DFT results

According to r²SCAN, an H atom (neighbours In at 1.79 Å (which has 5 O), In at 1.80 Å (5 O); nearest O at 2.39 and 2.53 Å) at interstitial H (charge -1; as H on metal; nearest metals In at 1.8 Å, In at 1.8 Å, Ga at 3.0 Å, Ga at 3.1 Å and In at 3.3 Å) in indium gallium oxide (amorphous, 2 In per 1 Ga) (remark: such values missed their lab check, which had only other elements; a learned potential made the glass; usually not the lowest form at this charge) has a C_Q (e²qQ/h) of ²H of 0.088 MHz and an asymmetry parameter η of the electric field gradient tensor of 0.15.
According to HSE06 on r2SCAN geometries, an H atom (neighbours In at 1.82 Å (which has 4 O), In at 1.93 Å (5 O); nearest O at 2.64 and 2.68 Å) at an O vacancy with one H 3.9 Å away (charge +1; as H on metal; the missing O was bonded to 1 In and 3 Zn; the metals nearest to the vacant site are Zn at 2.0 Å, Zn at 2.1 Å, Zn at 2.4 Å, In at 2.5 Å and In at 3.0 Å) in amorphous indium gallium zinc oxide with an atomic ratio of In:Ga:Zn = 3:1:1 (remark: such values missed their lab check, which had only other elements; a learned potential made the glass) has a C_Q (e²qQ/h) of ²H of 0.064 MHz and an asymmetry parameter η of the electric field gradient tensor of 0.27.
According to HSE06 on r2SCAN geometries, an H atom (of a hydroxyl; nearest O at 1.009 and 1.60 Å; its O has Ga at 1.87 Å (which has 4 O), Ga at 1.91 Å (4 O)) at interstitial H (charge +1; as a hydroxyl; nearest metals Ga at 2.4 Å, Ga at 2.5 Å, Ga at 2.5 Å, Zn at 3.0 Å and Ga at 3.1 Å) in amorphous Ga-Zn oxide (Ga:Zn = 5:1) (remark: such values missed their lab check, which had only other elements; a learned potential made the glass) has a C_Q (e²qQ/h) of ²H of 0.172 MHz and an asymmetry parameter η of the electric field gradient tensor of 0.08.
According to r²SCAN, an H atom (of a hydroxyl; nearest O at 0.995 and 1.65 Å; its O has In at 2.10 Å (which has 6 O), In at 2.14 Å (5 O)) at interstitial H (charge +1; as a hydroxyl; nearest metals Zn at 2.6 Å, In at 2.6 Å, Ga at 2.6 Å, In at 2.7 Å and Zn at 2.8 Å) in amorphous InGaZnO4 (remark: such values missed their lab check, which had only other elements; a learned potential made the glass; includes a lasting rearrangement of the glass) has a C_Q (e²qQ/h) of ²H of 0.200 MHz and an asymmetry parameter η of the electric field gradient tensor of 0.11.